Calculated properties

According to optB88-vdW//r²SCAN+rVV10, the reaction O-H* + Hf(MeCp)2Me2 → O-Hf(MeCp)2Me* + CH4 (Hf(MeCp)2Me2 = dimethylbis(methylcyclopentadienyl)hafnium) at a full inhibitor layer of acetylacetone (enol) (bound by Hacac + OH* → C5H7O2* + H2O; 3.3 per nm²), less one molecule per cell, on amorphous HfO2 with 6.7 OH/nm² (lateral cell area: 1.19 nm²) (remark: not checked against measurements; a surface atom is drawn up, over an unknown barrier; an unconfirmed saddle; one patch of a glass that a learned potential made) has a saddle-point energy relative to the isolated reactants of 0.72 eV, an activation barrier relative to the adsorbed state of 1.67 eV and a change in transition-state energy on inhibition, inhibited minus uninhibited, most favourable site on each surface of 1.31 eV.